crystal, case, method, remark, Zn 1s BE shift (initial state only) vs. mean Zn BE of the defect-free film [eV], "ΔEB(Zn 1s, initial state) with respect to the same site in the defect-free cell [eV]"
amorphous Ga-Zn oxide (Ga:Zn = 1:2), "Zn atom (bonded to 4 O; 3.61 Å from the defect) (the lower in shift of 2 such) at an O vacancy holding two H (charge 0; as two H on metals; the missing O was bonded to 2 Ga and 1 Zn; nearest metals Zn at 1.7 Å, Ga at 2.3 Å, Ga at 2.3 Å, Zn at 3.4 Å and Ga at 3.4 Å)", r²SCAN, not checked against measurements; a learned potential made the glass; with the core hole its sign may differ, -0.19, -0.06
a-InGaZnO (In:Ga:Zn = 2:1:2), "Zn atom (bonded to 4 O; 3.71 Å from the defect) at an O vacancy holding one H (charge +1; as H on metal; the missing O was bonded to 3 In and 1 Zn; nearest metals In at 1.8 Å, Zn at 2.0 Å, In at 2.2 Å, Ga at 3.5 Å and Zn at 3.7 Å)", r²SCAN, "not checked against measurements; a learned potential made the glass; includes a lasting rearrangement of the glass; without the cell's charged background, about 0.2 eV higher per unit of positive charge; with the core hole its sign may differ", 0.07, 0.02
a-InGaZnO (In:Ga:Zn = 2:3:1), "Zn atom (bonded to 4 O; 3.79 Å from the defect) at an O vacancy (charge 0; the missing O was bonded to 2 In and 2 Ga; nearest metals Ga at 1.7 Å, In at 1.9 Å, Ga at 2.6 Å, In at 2.7 Å and Ga at 3.6 Å)", r²SCAN, not checked against measurements; a learned potential made the glass; with the core hole its sign may differ, -0.24, 0.04
a-In-Zn-O (cation ratio In:Zn = 1:1), "Zn atom (bonded to 4 O; 3.52 Å from the defect) at an O vacancy with one H 4.6 Å away (charge -1; as H on metal; the missing O was bonded to 3 In and 1 Zn; the metals nearest to the vacant site are In at 1.7 Å, In at 2.3 Å, In at 2.5 Å, In at 2.5 Å and Zn at 3.5 Å)", r²SCAN, "not checked against measurements; a learned potential made the glass; it may ionize in a larger cell; metals trap two of the electrons, and in HSE06 such forms are almost never as stable as charge +1; without the cell's charged background, about 0.2 eV higher per unit of positive charge; with the core hole its sign may differ", 0.05, 0.08